Computed values

Q: What does DFT-r2SCAN give for rhombohedral AgO2Sc (R-3m)?
A: The magnetization M is 0.00 μ_B/atom.

Task: estimate the r²SCAN+rVV10 result for trigonal AsNOTh2 (P3m1).
Answer: magnetization M 0.00 μ_B/atom

Task: estimate the r²SCAN+rVV10 result for Sr2PtI2 (P-3m1).
Answer: magnetization M 0.00 μ_B/atom

Task: estimate the DFT-r2SCAN result for monoclinic As6Fe5Mg (P2_1/m).
Answer: magnetization M 0.00 μ_B/atom

Task: estimate the r²SCAN+rVV10 result for rhombohedral Co2La2S5 (R-3m).
Answer: magnetization M 0.00 μ_B/atom

Q: What does DFT-r2SCAN give for orthorhombic CaO2Pd (Cmcm)?
A: The magnetization M is 0.00 μ_B/atom.

Task: estimate the r²SCAN+rVV10 result for CaY2Po4 (P2/c).
Answer: magnetization M 0.00 μ_B/atom

Task: estimate the DFT-r2SCAN result for orthorhombic CoSi2Ta (Pbam) (remark: the magnetic order is undecided).
Answer: magnetization M 0.06 μ_B/atom